DFT results

We ran LAK on r2SCAN geometries on an O atom (bonded to 2 In, 1 Ga and 1 Zn; 2.90 Å from the defect) at interstitial H (charge -1; as H on metal; nearest metals Zn at 1.7 Å, In at 1.8 Å, Ga at 2.9 Å, Zn at 3.0 Å and In at 3.2 Å) in InGaZnO4 in the amorphous phase (remark: such values missed their lab check; a learned potential made the glass; usually not the lowest form at this charge; includes a lasting rearrangement of the glass) and found that its ¹⁷O QCC (C_Q) is -2.47 MHz.

When an O atom (bonded to 1 In, 2 Ga and 1 Zn; 3.92 Å from the defect) at an O vacancy holding one H (charge -1; as H on metal; the missing O was bonded to 2 In and 2 Zn; nearest metals In at 1.7 Å, Zn at 1.9 Å, Zn at 2.0 Å, Zn at 2.6 Å and Zn at 3.3 Å) in amorphous In-Ga-Zn oxide (In:Ga:Zn = 1:1:2) is calculated with r2SCAN (remark: such values missed their lab check; a learned potential made the glass; it may ionize in a larger cell; metals trap two of the electrons, and in HSE06 such forms are almost never as stable as charge +1; includes a lasting rearrangement of the glass), the ¹⁷O QCC (C_Q) is 2.86 MHz and the quadrupolar asymmetry is 0.40.